DFT results

When the reaction O-H* + O-Al(acac)2* → (O)2Al(acac)* + Hacac (later ligand exchange; following O-H* + Al(acac)3 → O-Al(acac)2* + Hacac; the grafted Al is bonded to one O of the surface) on amorphous SiO2 with 4.1 OH per nm² (1.45 nm² cell) is calculated with RPBE//r2SCAN+rVV10 (remark: not checked against measurements; one patch of a glass that a learned potential made), the ΔEr (to separated products, best site found) is 0.35 eV.

When the reaction Al(CH3)* → Al* + CH3* on Al/Ir-terminated IrAl(110) precovered with 9.8 Al per nm² (supercell area of 1.02 nm²) is calculated with rev-vdW-DF2 (remark: this method puts whole depositions too far uphill; an adsorbed state may be short-lived; the search may have missed a lower arrangement of the layer), the ΔEr (each adsorbed species calculated separately) is -0.22 eV.

We ran RPBE//rev-vdW-DF2 on the reaction Ru(acac)2* → Ru(acac)* + acac* on Al/Ru-terminated RuAl(110) (acac: acetylacetonate) (remark: this method puts whole depositions too far uphill) and found that its ΔEr (each adsorbed species calculated separately) is -0.28 eV.

When the reaction Al(CH2CHCH2)* → Al* + CH2CHCH2* on Al-terminated NiAl(100) is calculated with rev-vdW-DF2 (remark: this method puts whole depositions too far uphill), the ΔEr (each adsorbed species calculated separately) is -0.86 eV.

We ran rev-vdW-DF2 on the reaction CHNH2* → CNH2* + H* on Al-terminated Ni2Al3(10-11) (remark: not checked against measurements) and found that its ΔEr (each adsorbed species calculated separately) is 0.06 eV.

When HfH(NH)* dissociation to Hf(NH)* + H* on the HfN(100) surface exposing both Hf and N is calculated with r2SCAN+rVV10//rev-vdW-DF2 (remark: this method puts whole depositions too far uphill), the ΔEr (each adsorbed species calculated separately) is 0.80 eV.

When the reaction HCOOH* → HCO* + OH* on Ir(211) precovered with 1.6 hfac per nm² (1.82 nm² cell, hfac: hexafluoroacetylacetonate) is calculated with rev-vdW-DF2 (remark: not checked against measurements), the ΔEr (each adsorbed species calculated separately) is -0.54 eV.

We ran r2SCAN+rVV10//rev-vdW-DF2 on the elementary step HI* → H* + I* on F/Ru(0001) (F precoverage 11.8 nm⁻²) (supercell area of 1.02 nm²) (remark: not checked against measurements) and found that its ΔEr (each adsorbed species calculated separately) is -0.66 eV.

We ran rev-vdW-DF2//r2SCAN+rVV10 on the etch step (*Si)2SnF2 → the surface without it + SnF2(g) (SnF2 leaving; once the site has reacted with 1 F2; Sn in place of the reacting Si atom) on F/Si(100)-(2×1) with F-Si-Si-F dimers (cell area 1.18 nm²) (remark: r2SCAN+rVV10 missed its lab check on desorption) and found that its energy change on reaction to the separated products is 1.52 eV.

We ran r2SCAN+rVV10//rev-vdW-DF2 on the reaction Pt(CH3)2(cod)* → Pt(CH3)(cod)* + CH3* on Pt(111) (cod: 1,5-cyclooctadiene) (remark: this method puts whole depositions too far uphill) and found that its ΔEr (each adsorbed species calculated separately) is -0.64 eV.

When the reaction Rh(CH2CHCHCH2)(Cp)* + O* → Rh(CH2CHCHCH)(Cp)* + OH* on Rh(100) is calculated with optB88-vdW//rev-vdW-DF2 (remark: this method puts whole depositions too far uphill; an adsorbate's ring lies on the surface, and has nearly left its metal), the ΔEr (each adsorbed species calculated separately) is -0.38 eV.

We ran RPBE//rev-vdW-DF2 on the reaction Al(CH3)Cl* → Al(CH3)* + Cl* on Al-terminated D023-ZrAl3(110) (remark: this method puts whole depositions too far uphill) and found that its ΔEr (each adsorbed species calculated separately) is -0.10 eV.

When the splitting of surface-bound SiH2I2 into adsorbed SiH2I and one iodine adatom on the silicon-terminated (111) face of CoSi2 precovered with 9.0 chlorine atoms per square nanometer (supercell area of 1.12 nm²) is calculated with RPBE//rev-vdW-DF2 (remark: not checked against measurements; the surface itself rearranges; the layer rearranges into a higher form than its reference, and a lower one may exist; may include a further rebuilding of the surface), the ΔEr (each adsorbed species calculated separately) is 3.36 eV.

We ran r2SCAN+rVV10//rev-vdW-DF2 on Ta(CH3)(NH)Cl2* → Ta(NH)Cl2* + CH3* on TaN(10-11) (ε phase, N-term.) (remark: this method puts whole depositions too far uphill) and found that its ΔEr (each adsorbed species calculated separately) is -0.57 eV.

When the reaction Si2H6* → 2 SiH3* on Ni/Si-terminated NiSi(111) precovered with 0.6 iPr-dad per nm² (1.54 nm² cell, iPr-dad: 1,4-diisopropyl-1,4-diazabutadiene) is calculated with r2SCAN+rVV10//rev-vdW-DF2 (remark: not checked against measurements; an adsorbed state may be short-lived), the ΔEr (each adsorbed species calculated separately) is -1.52 eV.

When the etch step (*Ge)3GeH + Cl2(g) → (*Ge)2GeHCl + *GeCl (Cl2 breaking the Ge-Ge back bond) on Ge(111), with one H on each top Ge atom (1.25 nm² cell) is calculated with HSE06-D3(BJ)//r2SCAN+rVV10 (remark: not checked against measurements; a ligand bridges two atoms, which the equation doesn't show; other bonds change too), the energy of the product state with respect to the non-interacting reactants is -0.58 eV.